When orthorhombic Co2Er3Si2 in Pbcm, no. 57 is calculated with PBE, the mean atomic volume is 18.4 A^3/atom.

We ran LDA on Hg2SSe in Cm and found that its mean atomic volume is 26.4 A^3/atom.

When PbH2 in Pnma is calculated with PET-OMat-S (machine-learned potential), the mean atomic volume is 17.7 A^3/atom.

When rhombohedral Hg4Sb in R-3m, no. 166 (under 1.5 GPa) is calculated with PBEsol, the mean atomic volume is 23.4 A^3/atom.